Computed values

compound; symmetry; system; method; remark; defect formation energy [eV]
Nb4Pd5; I4/mmm; neutral Pd vacancy (next to 4 Nb and 8 Pd), 27-atom cell, Pd-rich; PET-MAD-S 1.6 (machine-learned potential); -; 1.9
LiLaGe2; Pnma; neutral Li vacancy, 32-atom cell, from the pure elements; AM05; doubtful: it includes the strain energy of another functional's geometry; 1.2
MgCu3Zn9; P-1; neutral Mg-on-Cu antisite defect (MgCu) (next to 2 Cu and 8 Zn), 26 atoms per supercell, pure elements as reference; DFT (LDA); doubtful: it includes the strain energy of another functional's geometry; 0.6
MgPt6Al; P4/mmm; neutral vacancy on the Pt sublattice (VPt) (next to 4 Al and 8 Pt), 32 atoms per supercell, pure elements as reference; DFT (PBEsol); -; 1.7
TiW7; P4/mmm; neutral vacancy on the Ti sublattice (VTi), Ti-rich case, periodic cell with 32 atoms; DFT (r2SCAN); -; 4.6
Pb2Se5; P1; neutral vacancy on the Se sublattice (VSe) (site 4 of 5), Pb-rich case, periodic cell with 35 atoms; DFT (r2SCAN); -; 0.0
ordered ZnSe0.75Te0.25; Amm2; neutral vacancy on the Zn sublattice (VZn) (next to 3 Se and 1 Te), 32 atoms per supercell, pure elements as reference; DFT (PBEsol); -; 2.6
Ru5Rh7; P2/m; neutral vacancy on the Rh sublattice (VRh) (next to 10 Rh and 2 Ru), Ru-rich case, periodic cell with 24 atoms; DFT (PBEsol); -; 2.3
Cs4Ag2PBi; Amm2; neutral vacancy on the Ag sublattice (VAg), 32 atoms per supercell, pure elements as reference; r2SCAN+D3(BJ)+SOC; doubtful: it includes the strain energy of another functional's geometry; 1.0
Ba3YNb2O9; P-3m1; neutral vacancy on the Ba sublattice (VBa) (site 1 of 2), 30 atoms per supercell, pure elements as reference; hybrid DFT (HSE06); doubtful: it includes the strain energy of another functional's geometry; 2.5
Sr2Mg5Si3; P4mm; neutral Si-on-Mg antisite defect (SiMg) (8-fold site), 30 atoms per supercell, pure elements as reference; TM; doubtful: it includes the strain energy of another functional's geometry; 0.5
CsHPtF6; C2; neutral F interstitial, 36-atom cell, from the pure elements; DFT (r2SCAN); -; -0.9
TaVSi; P-62m; neutral Si-on-vanadium antisite defect (Si_V), 27 atoms per supercell, pure elements as reference; hybrid DFT (HSE06); doubtful: it includes the strain energy of another functional's geometry; 2.5
In4Ga3AlSe8; P-42m; neutral vacancy on the Se sublattice (VSe) (next to 1 Al and 1 Ga), 32 atoms per supercell, pure elements as reference; OFR2; doubtful: it includes the strain energy of another functional's geometry; 2.5
Hf5Co2Au; I4/mcm; neutral native Hf interstitial (Hf_i), 32 atoms per supercell, pure elements as reference; DFT (PBEsol); -; 2.5
TaV2Mn3; P4/mmm; neutral V-on-Mn antisite (next to 6 Mn and 8 V), 24-atom cell, from the pure elements; DFT (PBEsol); -; 0.5
Ti3Bi; Pm-3n; neutral vacancy on the Ti sublattice (VTi), Ti-rich case, periodic cell with 32 atoms; DFT (r2SCAN); -; 1.0
LaZnAsN; P63mc; neutral vacancy on the N sublattice (VN), 32 atoms per supercell, pure elements as reference; DFT (r2SCAN); -; -1.2
Au2InSn3; P-6m2; neutral Au vacancy (next to 2 Au and 6 Sn), 36-atom cell, from the pure elements; DFT (r2SCAN); -; 0.5
Pd12Au3Sb; P4/mmm; neutral Au-on-Pd antisite defect (AuPd) (site 5 of 5), 32 atoms per supercell, pure elements as reference; GAM; doubtful: it includes the strain energy of another functional's geometry; 0.5
ordered Mg0.25Zn0.75Cu; P4/mmm; neutral vacancy on the Cu sublattice (VCu), 32 atoms per supercell, pure elements as reference; DFT (PBEsol); -; 0.4
Nb4AlB; P4/mcc; neutral Nb vacancy, 24-atom cell, from the pure elements; SevenNet-0 (machine-learned potential); -; 2.7
TaNbAsP; Pc; neutral vacancy on the As sublattice (VAs) (site 2 of 2), 32 atoms per supercell, pure elements as reference; DFT (r2SCAN); -; 4.0
Zn7Ga3; P-1; neutral Zn vacancy (site 2 of 4), 30-atom cell, Zn-rich; PET-OMat-S (machine-learned potential); -; 0.2